DFT results

Calculations on hexagonal TiO (P-62m) with DFT (PBEsol) yield a ρ0 × λ (∥ c) of 49.45 10⁻¹⁶ Ω m². With r2SCAN meta-GGA, we obtain for rhombohedral Ta2CoAl3 (R-3m) a ρ0 × λ (∥ c) of 12.79 10⁻¹⁶ Ω m². With r2SCAN meta-GGA, we obtain for tetragonal Cu3Te2 (P4mm) a ρ0 × λ (∥ c) of 30.57 10⁻¹⁶ Ω m². Calculations on trigonal Pd2AuSn2 (P3m1) with DFT (PBEsol) yield a ρ0 × λ (∥ c) of 24.19 10⁻¹⁶ Ω m².